DFT results

We ran r2SCAN on ordered Sc0.4In0.2Ga0.4N(100) surface (C2/m) (film thickness 10.4 Å) and found that its electron affinity χ is 4.3 eV. When alpha-Na2UO4(100) surface (film thickness 11.4 Å) is calculated with r2SCAN+D3(BJ), the electron affinity χ is 4.1 eV.